## Cu3TiTa3O11 (C2/c)
r2SCAN+U results
theoretical density: 7.66 g/cm³
decomposition energy (negative if stable): 37 meV atom⁻¹

## DyCu₄Ag (F4̄3m)
PBEsol results
theoretical density: 10.08 g/cm³
density of states at the Fermi level: 0.53 per eV per atom

## BaMgSi (P4/nmm)
rev-vdW-DF2 results
theoretical density: 3.78 g/cm³
decomposition energy (negative if stable): -83 meV atom⁻¹
density of states at the Fermi level: 0.11 per eV per atom
experimental value: density 3.81 g/cm³ (anti-PbFCl type, directly measured density)

## Ag₂NbMo₂Te₆ (C2/m)
r2SCAN+rVV10 results
theoretical density: 7.95 g/cm³
decomposition energy (negative if stable): 104 meV atom⁻¹
cohesive energy of the solid: 3.86 eV per atom
density of states at the Fermi level: 0.26 per eV per atom